α-cristobalite SiO2(101) with 4.9 single silanols per nm², C atom (in C12H34N4Zr; bonded to 3 H and N; C-N 1.45 Å) of reacted Zr(NEtMe)4 (turned into C12H34N4Zr (with H2 from the slab, on O)), coverage 0.61 per nm² by HSE06 ΔSCF on r²SCAN+rVV10 geometries (remark: its lab check passed, but had no case like this; other products may be lower) → C 1s XPS binding energy referred to the vacuum level of the surface before adsorption and calibrated to a single measured peak 292.01 eV
coincidence interface of Al3Sc(111) with Si-terminated 3C-SiC(111), 4:13 coincidence cell, rotation angle 13.9°, SiC strained by 4.1% and 4.1% by r2SCAN meta-GGA (remark: this method missed its lab check; an idealized interface; the partner is strained, as a thick film wouldn't be; its electronic or magnetic state is unsure) → W<sub>ad</sub> 2.43 J m⁻²
bare Ir(111) surface, C atom (bonded to 2 O and C, and to Ir of the surface) of intact adsorbed CF3COOH, adsorbed at a surface density of 0.98 × 10¹⁴ per cm² by r²SCAN+rVV10 → shortest C–O bond length 1.34 Å, maximum C–O bond length 1.51 Å, d(C–C) 1.54 Å, C–Ir bond length to the surface 2.10 Å, z − z(top heavy atom of the adsorbate-free surface) 2.0 Å
HF<sub>2</sub>⁻-mediated Si–O bond scission in the SiO<sub>2</sub> model cluster Si(OH)<sub>3</sub>-OSiH<sub>3</sub> in water, 1 further explicit water, etchant at 1 mol/L, associative path by LC-ωPBE-D3(BJ)/SMD//B3LYP-D4 (remark: this method missed its lab check; the change with temperature is unreliable; with so few waters the separated reactants lie too high, so the etchant seems too reactive) → decadic logarithm of the Eyring–Polanyi rate per bond in s⁻¹ at 80 °C with etchant at 1 mol dm⁻³ 4.5